{"formula": "TiNi2Si6", "sg": "P-3m1", "case": "biaxially strained by -2% in the (0001) plane", "xc": "MACE-MPA-0 (machine-learned potential)", "E_strained − E_unstrained [meV per atom]": 8.660, "mean in-plane stress (negative in compression) [GPa]": -4.751}
{"formula": "HfNbTaTiC4", "sg": "P-1", "case": "-2.4% biaxial strain in the (100) plane, other dimensions held", "xc": "PET-MAD-S 1.6 (machine-learned potential)", "E_strained − E_unstrained [meV per atom]": 25.17, "mean in-plane stress (negative in compression) [GPa]": -16.00}
{"formula": "TiAlO3", "sg": "Pnma", "case": "+3% strain along [010], no Poisson relaxation", "xc": "SevenNet-0 (machine-learned potential)", "E_strained − E_unstrained [meV per atom]": 5.251, "uniaxial stress (+ tensile, − compressive) [GPa]": 5.759}
{"formula": "rhombohedral tetraaluminium tricarbide", "sg": "R-3m", "case": "+2.4% [1-100]/[11-20] shear strain", "xc": "PET-OMAD-S (machine-learned potential)", "E_strained − E_unstrained [meV per atom]": 1.841, "shearing stress (τ) [GPa]": 2.155}
{"formula": "CuAg7", "sg": "Fm-3m", "case": "biaxially strained by +1% in the (100) plane", "xc": "GFN1-xTB (tight binding)", "E_strained − E_unstrained [meV per atom]": 1.250, "mean in-plane stress (negative in compression) [GPa]": 1.155}
{"formula": "anti-CdCl2-type Cs2O", "sg": "R-3m", "case": "+1.5% biaxial strain in the (0001) plane", "xc": "PET-OMat-S (machine-learned potential)", "E_strained − E_unstrained [meV per atom]": 1.167, "mean in-plane stress (negative in compression) [GPa]": 0.339}
{"formula": "SnGeSe2", "sg": "C2/m", "case": "+1% uniaxial strain along [0001]", "xc": "PET-MAD-S 1.6 (machine-learned potential)", "E_strained − E_unstrained [meV per atom]": 0.449, "uniaxial stress (+ tensile, − compressive) [GPa]": 0.568}
{"formula": "Ca2LaInS4", "sg": "P2/m", "case": "biaxially strained by +2.4% in the (001) plane", "xc": "rev-vdW-DF2", "E_strained − E_unstrained [meV per atom]": 6.095, "mean in-plane stress (negative in compression) [GPa]": 1.615}
{"formula": "ScNb4Fe5", "sg": "P4/mmm", "case": "+2.4% strain applied along the [100] axis", "xc": "SevenNet-l3i5 (machine-learned potential)", "E_strained − E_unstrained [meV per atom]": 2.985, "uniaxial stress (+ tensile, − compressive) [GPa]": 2.756}
{"formula": "C4H10N2O4", "sg": "Pccn", "case": "+1% biaxial strain in the (010) plane", "xc": "r2SCAN+D3(BJ)", "E_strained − E_unstrained [meV per atom]": 0.146, "mean in-plane stress (negative in compression) [GPa]": 0.287}
{"formula": "MgSn5O6", "sg": "P4mm", "case": "biaxially strained by -2% in the (001) plane", "xc": "MACE-MPA-0+D3(BJ) (machine-learned potential)", "E_strained − E_unstrained [meV per atom]": 6.894, "mean in-plane stress (negative in compression) [GPa]": -3.150}
{"formula": "Ga5Al3P8", "sg": "Amm2", "case": "-3% strain applied along the [001] axis", "xc": "r2SCAN", "E_strained − E_unstrained [meV per atom]": 5.760, "uniaxial stress (+ tensile, − compressive) [GPa]": -2.880}
{"formula": "La2YBiO4Te2", "sg": "Amm2", "case": "-3% uniaxial strain along [010], other dimensions held", "xc": "MACE-MPA-0 (machine-learned potential)", "E_strained − E_unstrained [meV per atom]": 9.444, "uniaxial stress (+ tensile, − compressive) [GPa]": -4.861}
{"formula": "Zn3P2O8", "sg": "P-1", "case": "-2.25% uniaxial strain along [010], other dimensions held", "xc": "MACE-MPA-0 (machine-learned potential)", "E_strained − E_unstrained [meV per atom]": 2.364, "uniaxial stress (+ tensile, − compressive) [GPa]": -2.876}
{"formula": "Ir2Co3PtAl2", "sg": "Pmmm", "case": "+1% biaxial strain in the (001) plane, other dimensions held", "xc": "PET-OMat-S (machine-learned potential)", "E_strained − E_unstrained [meV per atom]": 3.228, "mean in-plane stress (negative in compression) [GPa]": 3.865}
{"formula": "Ge3Si2C", "sg": "Cm", "case": "+1% biaxial strain in the (001) plane", "xc": "PET-OMat-S (machine-learned potential)", "E_strained − E_unstrained [meV per atom]": 1.900, "mean in-plane stress (negative in compression) [GPa]": 1.738}